Calculated properties

- gaseous BaF, name: barium monofluoride: binary-encounter-Bethe (BEB) theory on G0W0 levels//ωB97X-D3(BJ) (remark: this method missed its lab check; too low, as an outer core shell is left out) peak total electron-impact ionization cross section 7.13 Å²
- gaseous BH2(tBu), name: (tert-butyl)borane: binary-encounter-Bethe (BEB) theory on G0W0 levels//ωB97X-D3(BJ) (remark: this method missed its lab check) peak total electron-impact ionization cross section 14.5 Å²
- gaseous SiH2Me2, name: dimethylsilane: binary-encounter-Bethe (BEB) theory on G0W0 levels//ωB97X-D3(BJ) (remark: this method missed its lab check) peak total electron-impact ionization cross section 10.6 Å²
- gaseous SiH2(CO), name: carbonyldihydridosilicon: binary-encounter-Bethe (BEB) theory on G0W0 levels//ωB97X-D3(BJ) (remark: this method missed its lab check) peak total electron-impact ionization cross section 7.46 Å²
- gaseous Rh(acac)(C2H4)2, name: (acetylacetonato)bis(ethylene)rhodium: binary-encounter-Bethe (BEB) theory on G0W0 levels//ωB97X-D3(BJ) (remark: not checked against measurements) peak total electron-impact ionization cross section 35.7 Å², electron energy at the peak of the ionization cross section 75 eV
- gaseous Si(NMe2)3(OEt), name: tris(dimethylamino)(ethoxy)silane: binary-encounter-Bethe (BEB) theory on G0W0 levels//ωB97X-D3(BJ) (remark: this method missed its lab check) peak total electron-impact ionization cross section 36.9 Å²
- gaseous POCl2, name: dichlorooxophosphorus: binary-encounter-Bethe (BEB) theory on Hartree-Fock orbitals with an ωB97M-V threshold (remark: this method missed its lab check) peak total electron-impact ionization cross section 9.51 Å²
- gaseous HfCl3(OMe), name: trichloro(methoxo)hafnium: binary-encounter-Bethe (BEB) theory on G0W0 levels//ωB97X-D3(BJ) (remark: not checked against measurements) peak total electron-impact ionization cross section 18.6 Å², electron energy at the peak of the ionization cross section 73 eV
- gaseous SeCl4, name: selenium tetrachloride: binary-encounter-Bethe (BEB) theory on G0W0 levels//ωB97X-D3(BJ) (remark: this method missed its lab check) peak total electron-impact ionization cross section 17.9 Å²
- gaseous GaCl(NH2), name: amidochlorogallium: binary-encounter-Bethe (BEB) theory on Hartree-Fock orbitals with an ωB97M-V threshold (remark: this method missed its lab check) peak total electron-impact ionization cross section 8.62 Å²
- gaseous WF3(OH), name: trifluoro(hydroxo)tungsten: binary-encounter-Bethe (BEB) theory on G0W0 levels//ωB97X-D3(BJ) (remark: not checked against measurements) peak total electron-impact ionization cross section 10.2 Å², electron energy at the peak of the ionization cross section 100 eV
- gaseous B(SMe)3, name: tris(methanethiolato)borane: binary-encounter-Bethe (BEB) theory on G0W0 levels//ωB97X-D3(BJ) (remark: this method missed its lab check) peak total electron-impact ionization cross section 23.7 Å²
- gaseous V(NCO)4, name: tetrakis(isocyanato)vanadium: binary-encounter-Bethe (BEB) theory on Hartree-Fock orbitals with an ωB97M-V threshold (remark: not checked against measurements; its ionization threshold is unsure) peak total electron-impact ionization cross section 17.8 Å², electron energy at the peak of the ionization cross section 98 eV
- gaseous SiMeEt, name: ethyl(methyl)silicon: binary-encounter-Bethe (BEB) theory on Hartree-Fock orbitals with an ωB97M-V threshold (remark: this method missed its lab check) peak total electron-impact ionization cross section 12.4 Å²
- gaseous AlMe2(AsH3), name: (arsine)dimethylaluminium: binary-encounter-Bethe (BEB) theory on G0W0 levels//ωB97X-D3(BJ) (remark: this method missed its lab check) peak total electron-impact ionization cross section 16.4 Å²
- gaseous GaH(NH3), name: amminehydridogallium: binary-encounter-Bethe (BEB) theory on G0W0 levels//ωB97X-D3(BJ) (remark: this method missed its lab check) peak total electron-impact ionization cross section 8.01 Å²
- gaseous PH3, name: phosphine: binary-encounter-Bethe (BEB) theory on Hartree-Fock orbitals with an ωB97M-V threshold (remark: this method missed its lab check) peak total electron-impact ionization cross section 4.86 Å²
- gaseous VCl3(NEt2), name: trichloro(diethylamido)vanadium: binary-encounter-Bethe (BEB) theory on Hartree-Fock orbitals with an ωB97M-V threshold (remark: not checked against measurements; its ionization threshold is unsure) peak total electron-impact ionization cross section 23.5 Å², electron energy at the peak of the ionization cross section 77 eV
- gaseous SnF4(AsH3), name: (arsine)tetrafluorotin: binary-encounter-Bethe (BEB) theory on Hartree-Fock orbitals with an ωB97M-V threshold (remark: this method missed its lab check) peak total electron-impact ionization cross section 10.4 Å²
- gaseous Ru(C2H4), name: (ethylene)ruthenium: binary-encounter-Bethe (BEB) theory on G0W0 levels//ωB97X-D3(BJ) (remark: not checked against measurements) peak total electron-impact ionization cross section 15.1 Å², electron energy at the peak of the ionization cross section 66 eV
- gaseous BH3(NCMe), name: (acetonitrile)trihydridoboron: binary-encounter-Bethe (BEB) theory on G0W0 levels//ωB97X-D3(BJ) (remark: this method missed its lab check) peak total electron-impact ionization cross section 9.78 Å²
- gaseous TeMe(SH), name: methyl(sulfanyl)tellurium: binary-encounter-Bethe (BEB) theory on Hartree-Fock orbitals with an ωB97M-V threshold (remark: this method missed its lab check) peak total electron-impact ionization cross section 12.3 Å²
- gaseous Mo(OAc)3, name: tris(acetato)molybdenum: binary-encounter-Bethe (BEB) theory on G0W0 levels//ωB97X-D3(BJ) (remark: not checked against measurements) peak total electron-impact ionization cross section 29.0 Å², electron energy at the peak of the ionization cross section 86 eV
- gaseous In(CF3)3, name: tris(trifluoromethyl)indium: binary-encounter-Bethe (BEB) theory on Hartree-Fock orbitals with an ωB97M-V threshold (remark: this method missed its lab check; its ionization threshold is unsure) peak total electron-impact ionization cross section 15.6 Å²